formula & space group & system & method & remark & result & observed \\
\hline
Cd3SeTe5Zn3 & P3m1 & at 1.5 GPa & HSE & - & calculated direct band gap 1.190 eV & - \\
Rb2TlAsO4 & Imm2 & - & mBEEF & - & calculated direct band gap 3.965 eV & - \\
HfS4Ti & P-3m1 & (0001) biaxial strain, ε = +1.2% & LDA+SOC & - & calculated direct band gap 0.293 eV & - \\
Ag2HgSe4Si & I-42m & sheared by +4.5% between the [110] and [001] axes & HISS & - & calculated direct band gap 1.448 eV; strain-induced change in total energy 3.461 meV atom⁻¹; σ_shear 0.957 GPa & - \\
Ge4P4Ru & P1 & (001) biaxial strain, ε = -3% & vdW-DF3-opt2 & - & calculated direct band gap 1.208 eV & - \\
Hg3Te5Zn2 & I-4m2 & -2.4% strain applied along the [001] axis & B3PW91 & doubtful: the k-mesh, or the interpolation on it, may be too coarse & calculated direct band gap 0.857 eV & - \\
BrHILa & R3m & at 2 GPa & r²SCAN0 & - & calculated direct band gap 5.371 eV & - \\
orthorhombic perovskite KNbO3 & - & under biaxial strain of +1.6% in the (010) plane, other dimensions fixed & DD-r²SCANH & - & calculated direct band gap 5.069 eV & - \\
InNa2SbTe4 & P2/m & - & HSE & - & calculated direct band gap 0.950 eV & - \\
CdO & P6_3/m & - & HSE & - & calculated direct band gap 1.484 eV & CdO (cubic, Fm-3m): smallest direct gap = 2.27 eV \\
Al3GaSb4 & P-43m & - & GW (G0W0 from r²SCAN) & - & calculated direct band gap 1.421 eV & - \\
CN & Pnnm & under biaxial strain of -4.5% in the (010) plane, other dimensions fixed & HSE & - & calculated direct band gap 6.801 eV; strain-induced change in total energy 97.88 meV atom⁻¹; average in-plane stress (tensile positive) -62.99 GPa & - \\
AlVO4 & Fd-3m & - & r²SCAN & - & calculated direct band gap 3.336 eV & - \\
CN2O2Y2 & P6_3/mmc & +0.75% strain applied along the [0001] axis & HSE & - & calculated direct band gap 5.150 eV & - \\
GaInN3Sc & P3m1 & +1.5% axial strain along [0001] at fixed cross-section & HSE & - & calculated direct band gap 2.703 eV & - \\
CLaN2O2Y & P3m1 & - & HSE & - & calculated direct band gap 5.145 eV & - \\